First-principles data

Calculations on PtPdSi2 (Pmn21, no. 31) with PET-OMAD-S (machine-learned potential) yield a volume of 14.7 Å^3/atom.
With SevenNet-l3i5 (machine-learned potential), we obtain for TiHfCO (R3m, no. 160) a volume of 11.5 Å^3/atom.
Calculations on W2MoVS8 (Pmm2) (-2% biaxial strain in the (010) plane) with GFN1-xTB (tight binding) yield a volume of 16.1 Å^3/atom.
Calculations on HgV2O4 (I41/a) with PBE+U yield a volume of 12.8 Å^3/atom.
With PBE+D3(BJ), we obtain for VSnS4 (P3m1, no. 156) (-0.5% (0001) biaxial strain) a volume of 19.7 Å^3/atom.
With r2SCAN+D3(BJ), we obtain for ZnSn3O4 (I4mm, no. 107) (ε_[001] = -2%, uniaxial) a volume of 16.4 Å^3/atom.
With DFT-PBE, we obtain for HfZrGe2O8 (P2, no. 3) (+1% (100) biaxial strain) a volume of 13.0 Å^3/atom.
Calculations on RuNiSi4 (R-3m, no. 166) with DFT-PBE yield a volume of 14.3 Å^3/atom.
Calculations on In3AlGa2As6 (P31m, no. 157) with DFT-r2SCAN yield a volume of 25.6 Å^3/atom.
Calculations on TiSi (Cmmm) with PET-OMat-S (machine-learned potential) yield a volume of 14.6 Å^3/atom.
With rev-vdW-DF2, we obtain for PbSnO2 (P4mm, no. 99) (+2.4% (001) biaxial strain) a volume of 19.3 Å^3/atom.
Calculations on GaAlNP (Pmm2) (+1% biaxial strain in the (001) plane) with DFT-PBE yield a volume of 15.7 Å^3/atom.